Simulation summary

r2SCAN+D3(BJ) run on trigonal WMo2S4Se2 (P3m1, no. 156) finished: formation energy = -0.89 eV per atom
EAM (force field) run on orthorhombic NiAg2Cu5 (Pmmm, no. 47) (remark: doubtful: it relaxed to a cell whose proportions differ from the given one's by over 8%; without LO-TO splitting) finished: highest Γ-point phonon frequency = 250 cm⁻¹
MACE-MPA-0+D3(BJ) (machine-learned potential) run on monoclinic Y2S2Se (C2, no. 5) finished: formation energy = -2.10 eV per atom
SCAN run on Fe2AsI (R3m), on the lattice of Fe2AsBr finished: net magnetization = 1.15 μ_B/atom
DFT (PBEsol) run on cubic MnAuCoGe (F-43m, no. 216) finished: average DOS within approximately ±0.2 eV of the Fermi level = 0.944 states/eV per atom, mean Fermi velocity ⟨v_F⟩ = 3.152 10⁵ m/s, DOS spin polarization near E_F = -40.02 %, maximum local spin moment = 3.556 Bohr magnetons
MACE-MPA-0+D3(BJ) (machine-learned potential) run on trigonal ordered Zn0.5Hg0.5S0.5Se0.5 (P3m1, no. 156), -1.5% biaxial strain in the (10-10) plane finished: lowest zone-center optical phonon frequency (negative if imaginary) = 29.80 cm⁻¹
DFT (LDA) run on tetragonal Ni9InSn2 (P4/mmm, no. 123) (remark: doubtful: the smearing may have much effect on the result) finished: maximum local spin moment = 0.000 Bohr magnetons
r2SCAN-L run on tetragonal Pt6AgAu (P4/mmm, no. 123), +3% biaxial strain in the (001) plane, other dimensions held finished: average DOS within approximately ±0.2 eV of the Fermi level = 1.033 states/eV per atom, half-trace of the in-plane stress tensor (compression negative) = 10.76 GPa